DFT results

Formula  Symmetry  Functional  net magnetization [Bohr magnetons per atom]
ScVB4  P6/mmm  PBEsol  0.00
RbCdGeAs2  P-1  r2SCAN  0.00
Ca3MgTe4  Cmmm  r2SCAN+rVV10  0.00
Ag3GeS4  I-42m  r2SCANh  0.00
Mg5Pd2  P6_3/mmc  r2SCAN  0.00
Ba2Sr(BO3)2  C2/m  r2SCAN  0.00
ScPt2In2  P-3m1  r2SCAN+rVV10  0.00
shandite-type Ni3Sn2S2  R-3m  r2SCANh  0.00